Simulation summary

Within r2SCAN+rVV10, anatase TiO2 with 1 Sc for Ti and 1 Sb for Ti in 16 formula units (lowest arrangement found, stress-free, space group Pm, the ideal anatase cell's axes a ≤ b) (remark: not checked against measurements; includes local shifts around the defects) is found to have a mean polar displacement of Ti along a of 0.000 Å, a mean polar displacement of Ti along b of 0.004 Å, a mean polar displacement of Ti along c of 0.004 Å and an ionic polarization from formal charges of 0.9 μC/cm².